[r2SCAN molecular dynamics] initially bare TiN(100), after adding 8.4 O per nm², one impact of a neutral 25 eV Ar atom, incident along the normal, aimed at a point 0.1 Å from the highest Ti atom, on a line that passes 0.10 Å from Ti at the top and 1.90 Å from O 0.2 Å above the top, slab at 0 K, depths below the host's highest atom, negative above it (remark: one trajectory, not a mean): distance of the incident particle from the nearest target atom 44.8 fs into the simulation = 2.45 Å, distance of the incident particle from the nearest target atom 63.7 fs into the simulation = 2.92 Å, distance of the incident particle from the nearest target atom 82 fs into the simulation = 3.53 Å
[r2SCAN molecular dynamics] initially bare Si(100), with buckled dimers (p(2×2)), after adding 10.2 Cl per nm², one impact of a neutral 50 eV Ar atom, incident along the normal, aimed at a point 0.1 Å from the middle of the widest gap between the top atoms, on a line that passes 0.29 Å from Cl 1.1 Å below the top and 0.60 Å from Si 3.0 Å below the top, slab at 0 K, depths below the host's highest atom, negative above it (remark: one trajectory, not a mean): distance of the incident particle from the nearest target atom 0.8 fs into the simulation = 3.66 Å, distance of the incident particle from the nearest target atom 5 fs into the simulation = 3.01 Å, distance of the incident particle from the nearest target atom 9.2 fs into the simulation = 2.37 Å, distance of the incident particle from the nearest target atom 13.5 fs into the simulation = 1.76 Å, distance of the incident particle from the nearest target atom 18.8 fs into the simulation = 1.36 Å, distance of the incident particle from the nearest target atom 20.1 fs into the simulation = 1.39 Å
[r2SCAN molecular dynamics] W(110) without adsorbates, one impact of a neutral 75 eV Ar atom, impact along the surface normal, target point offset 0.1 Å from the highest W, initial lateral distances 0.10 Å to top W and 1.48 Å to subsurface W (2.1 Å deep), substrate temperature 0 K, depths referenced to the highest host atom, positive inward (remark: one trajectory, not a mean): distance of the incident particle from the nearest target atom 0.7 fs into the simulation = 4.27 Å, distance of the incident particle from the nearest target atom 4.1 fs into the simulation = 3.62 Å, distance of the incident particle from the nearest target atom 7.5 fs into the simulation = 2.97 Å, distance of the incident particle from the nearest target atom 10.9 fs into the simulation = 2.32 Å, distance of the incident particle from the nearest target atom 14.4 fs into the simulation = 1.68 Å, distance of the incident particle from the nearest target atom 18.5 fs into the simulation = 1.23 Å
[r2SCAN molecular dynamics] hydroxylated monoclinic HfO2(-111), with 2.3 terminal OH, 2.3 bridging OH and 2.3 H2O per nm², one impact of a neutral 25 eV Ar atom, normally incident, aimed 1.16 Å from H at height 0.2 Å and 1.18 Å from O at depth 0.3 Å, substrate temperature 0 K, depths relative to the highest substrate atom, negative above it (remark: one trajectory, not a mean): distance of the incident particle from the nearest target atom 129.5 fs into the simulation = 3.77 Å
[r2SCAN molecular dynamics] rearranged form of amorphous Si3N4 with NH2 and NH, one impact of a neutral 25 eV Cl atom, incident along the normal, on a line that passes 1.12 Å from N 4.2 Å below the top and 0.41 Å from Si 5.2 Å below the top, slab at 0 K, depths below the host's highest atom, negative above it (remark: one trajectory, not a mean; a learned potential made the glass): distance of the incident particle from the nearest target atom 0.8 fs into the simulation = 2.97 Å, distance of the incident particle from the nearest target atom 6.1 fs into the simulation = 2.53 Å, distance of the incident particle from the nearest target atom 11.4 fs into the simulation = 2.17 Å, distance of the incident particle from the nearest target atom 16.8 fs into the simulation = 2.02 Å, distance of the incident particle from the nearest target atom 22.1 fs into the simulation = 2.15 Å, distance of the incident particle from the nearest target atom 27.5 fs into the simulation = 2.36 Å
[r2SCAN molecular dynamics] Mo(110) without adsorbates, one impact of a neutral 25 eV Xe atom, perpendicular impact on a slab at 0 K, lateral offsets of 0.87 Å from an uppermost Mo and 0.84 Å from Mo lying 2.1 Å below the top, depth positive below the highest host atom (remark: one trajectory, not a mean): distance of the incident particle from the nearest target atom 1.3 fs into the simulation = 4.60 Å, distance of the incident particle from the nearest target atom 11.6 fs into the simulation = 3.99 Å, distance of the incident particle from the nearest target atom 22.3 fs into the simulation = 3.36 Å, distance of the incident particle from the nearest target atom 33 fs into the simulation = 2.74 Å, distance of the incident particle from the nearest target atom 44 fs into the simulation = 2.15 Å, distance of the incident particle from the nearest target atom 54.6 fs into the simulation = 1.92 Å
[r2SCAN molecular dynamics] free monolayer of h-BN, one impact of a neutral 25 eV Cl atom, incident along the normal, on a line that passes 0.71 Å from B at the top and 0.73 Å from N at the top, slab at 0 K, depths below the host's highest atom, negative above it (remark: one trajectory, not a mean): distance of the incident particle from the nearest target atom 52.8 fs into the simulation = 2.04 Å, distance of the incident particle from the nearest target atom 93.8 fs into the simulation = 2.24 Å, distance of the incident particle from the nearest target atom 129.8 fs into the simulation = 2.12 Å, distance of the incident particle from the nearest target atom 161 fs into the simulation = 2.73 Å, distance of the incident particle from the nearest target atom 241.3 fs into the simulation = 3.25 Å, distance of the incident particle from the nearest target atom 283.2 fs into the simulation = 3.46 Å
[r2SCAN molecular dynamics] bare MgO(100), one impact of a neutral 15 eV Ar atom, incident along the normal, on a line that passes 1.09 Å from O at the top and 1.11 Å from Mg at the top, slab at 0 K, depths below the host's highest atom, negative above it (remark: one trajectory, not a mean): distance of the incident particle from the nearest target atom 74.7 fs into the simulation = 2.43 Å, distance of the incident particle from the nearest target atom 104.7 fs into the simulation = 2.50 Å, distance of the incident particle from the nearest target atom 122.7 fs into the simulation = 2.52 Å, distance of the incident particle from the nearest target atom 136.8 fs into the simulation = 2.86 Å, distance of the incident particle from the nearest target atom 151.4 fs into the simulation = 3.37 Å, distance of the incident particle from the nearest target atom 166 fs into the simulation = 4.00 Å
[r2SCAN molecular dynamics] bare Si0.5Ge0.5(100), with buckled dimers (p(2×2)), one impact of a neutral 35 eV Ar atom, incident along the normal, aimed at a point 0.1 Å from the middle of the widest gap between the top atoms, on a line that passes 0.51 Å from Ge 2.9 Å below the top and 1.52 Å from Ge 4.3 Å below the top, slab at 0 K, depths below the host's highest atom, negative above it (remark: one trajectory, not a mean): distance of the incident particle from the nearest target atom 33.8 fs into the simulation = 1.51 Å, distance of the incident particle from the nearest target atom 35.4 fs into the simulation = 1.54 Å, distance of the incident particle from the nearest target atom 64.6 fs into the simulation = 2.01 Å, distance of the incident particle from the nearest target atom 102.1 fs into the simulation = 3.05 Å, distance of the incident particle from the nearest target atom 123.3 fs into the simulation = 3.35 Å, distance of the incident particle from the nearest target atom 154.6 fs into the simulation = 4.30 Å